Calculated properties

PET-MAD-S 1.6 (machine-learned potential) gives LaScRu (P4/nmm) (remark: doubtful: it relaxed to a cell whose proportions differ from the given one's by over 8%) a G_VRH of 13.70 GPa, a Hill-averaged Young's modulus of 38.38 GPa, a single-crystal elastic constant C11 of 67.26 GPa, a single-crystal elastic constant C12 of 50.47 GPa, a single-crystal elastic constant C13 of 70.28 GPa and a single-crystal elastic constant C33 of 132.3 GPa.
SevenNet-0 (machine-learned potential) predicts that AgZn2AlO4 (I-42m) has a G_VRH of 32.16 GPa, a Hill-averaged Young's modulus of 88.53 GPa, a single-crystal elastic constant C11 of 159.3 GPa, a single-crystal elastic constant C12 of 115.3 GPa, a single-crystal elastic constant C13 of 105.2 GPa and a single-crystal elastic constant C33 of 125.2 GPa.